When VMnPd3 (C2/c) is calculated with DFT-r2SCAN, the Mn NQCC (absolute value) is 7.62 MHz and the highest ν_NQR(Mn) is 2.02 MHz.
When Ag2Mn(BO3)2 (R-3) is calculated with r2SCAN+U, the O NQCC (absolute value) is 4.97 MHz and the highest ν_NQR(O) is 1.37 MHz.
When MnAu6In (C2/m) is calculated with DFT-r2SCAN, the In NQCC (absolute value) is 57.7 MHz and the highest ν_NQR(In) is 9.38 MHz.
When C8H8BF2LiN2O4 (P2_1/m) is calculated with r2SCAN+rVV10, the B NQCC (absolute value) is 0.331 MHz, the highest ν_NQR(B) is 0.168 MHz, the main component V_zz of the EFG tensor at N is -7.19 ×10²¹ V/m², the η_Q(N) is 0.04, the N NQCC (absolute value) is 3.55 MHz and the highest ν_NQR(N) is 2.70 MHz.
We ran r2SCAN+rVV10 on Ba2GaSb2 (Ibam) and found that its Ga NQCC (absolute value) is 1.21 MHz, its highest ν_NQR(Ga) is 0.619 MHz, its main component V_zz of the EFG tensor at Sb is -20.9 ×10²¹ V/m², its η_Q(Sb) is 0.61, its Sb NQCC (absolute value) is 274 MHz and its highest ν_NQR(Sb) is 77.3 MHz.
We ran DFT-r2SCAN on CaAu10Bi (Pmmm) and found that its Bi NQCC (absolute value) is 203 MHz and its highest ν_NQR(Bi) is 33.5 MHz.
When La2GaSb (Cmcm) is calculated with r2SCAN+rVV10, the Sb NQCC (absolute value) is 4.74 MHz and the highest ν_NQR(Sb) is 1.35 MHz.
We ran DFT-r2SCAN on SrFeRuAs2 (I-4m2) and found that its As NQCC (absolute value) is 14.6 MHz and its highest ν_NQR(As) is 7.30 MHz.
We ran DFT-r2SCAN on Ba3Zn2In2Sn4 (P-3m1) and found that its In NQCC (absolute value) is 85.1 MHz and its highest ν_NQR(In) is 14.2 MHz.
When CaLaY2Ru (P4/mmm) is calculated with DFT-r2SCAN, the La NQCC (absolute value) is 8.39 MHz, the highest ν_NQR(La) is 1.80 MHz, the main component V_zz of the EFG tensor at Y is -10.4 ×10²¹ V/m², the η_Q(Y) is 0.10, the main component V_zz of the EFG tensor at Ru is 1.15 ×10²¹ V/m² and the η_Q(Ru) is 0.00.
We ran r2SCAN+U on Tl3Zn2VF9 (P-3m1) and found that its V NQCC (absolute value) is 0.033 MHz and its highest ν_NQR(V) is 0.007 MHz.
We ran r2SCAN+U on VPO4·H2O (C2/c) and found that its H NQCC (absolute value) is 0.175 MHz, its highest ν_NQR(H) is 0.134 MHz, its main component V_zz of the EFG tensor at P is -1.02 ×10²¹ V/m² and its η_Q(P) is 0.84.
We ran DFT-r2SCAN on Sc12Cu6Sn (Im-3) and found that its Cu NQCC (absolute value) is 36.1 MHz, its highest ν_NQR(Cu) is 20.7 MHz and its main component V_zz of the EFG tensor at Sn is 0.00 ×10²¹ V/m².
We ran DFT-r2SCAN on Sc2HfRh3Ge3 (Amm2) and found that its Hf NQCC (absolute value) is 227 MHz and its highest ν_NQR(Hf) is 47.5 MHz.
When RbV3Sb5 (P6/mmm) is calculated with r2SCAN+rVV10, the V NQCC (absolute value) is 7.83 MHz and the highest ν_NQR(V) is 1.63 MHz.
We ran DFT-r2SCAN on KLiZnP2O7 (Pmc2_1) and found that its Zn NQCC (absolute value) is 8.31 MHz and its highest ν_NQR(Zn) is 2.32 MHz.
We ran DFT-r2SCAN on Au3GeBi (Imma) and found that its Bi NQCC (absolute value) is 37.3 MHz and its highest ν_NQR(Bi) is 6.19 MHz.
We ran DFT-r2SCAN on MgPd2Au5 (Pbam) and found that its Pd NQCC (absolute value) is 43.7 MHz and its highest ν_NQR(Pd) is 13.0 MHz.
We ran r2SCAN+rVV10 on Ca4Bi2Te (I-42d) and found that its Bi NQCC (absolute value) is 124 MHz, its highest ν_NQR(Bi) is 20.1 MHz, its main component V_zz of the EFG tensor at Te is 5.21 ×10²¹ V/m² and its η_Q(Te) is 0.00.
We ran DFT-r2SCAN on MnRuAs (P-62m) and found that its Ru NQCC (absolute value) is 5.75 MHz and its highest ν_NQR(Ru) is 1.59 MHz.
When NaCoZrSe3 (P2_1/m) is calculated with DFT-r2SCAN, the Co NQCC (absolute value) is 24.6 MHz, the highest ν_NQR(Co) is 5.26 MHz, the main component V_zz of the EFG tensor at Zr is -1.44 ×10²¹ V/m², the η_Q(Zr) is 0.92, the Zr NQCC (absolute value) is 6.11 MHz and the highest ν_NQR(Zr) is 1.64 MHz.
We ran DFT-r2SCAN on Ca2Pt3CuAl4 (P-4m2) and found that its Cu NQCC (absolute value) is 19.6 MHz and its highest ν_NQR(Cu) is 9.80 MHz.
When CuAl (C2/m) is calculated with DFT-r2SCAN, the Al NQCC (absolute value) is 1.74 MHz and the highest ν_NQR(Al) is 0.521 MHz.
We ran DFT-r2SCAN on YbVO4 (I4_1/amd) and found that its O NQCC (absolute value) is 1.27 MHz and its highest ν_NQR(O) is 0.344 MHz.